Calculated properties

[r2SCAN molecular dynamics] rearranged form of amorphous Al2O3 with F, recoil ejection of O from the surface, kick along the outward normal to the O atom, which has 2 O-Al bonds to the surface and lies 2.28 Å below the highest atom, 1.11 nm² cell at 0 K, one trajectory after a recoil of 10.96 eV (remark: a learned potential made the glass): upward displacement of the O atom at 4.78 fs = 0.54 angstrom, upward displacement of the O atom at 10.21 fs = 1.07 angstrom, upward displacement of the O atom at 15.92 fs = 1.50 angstrom, upward displacement of the O atom at 25.48 fs = 2.02 angstrom, upward displacement of the O atom at 38.09 fs = 2.52 angstrom, upward displacement of the O atom at 57.62 fs = 3.04 angstrom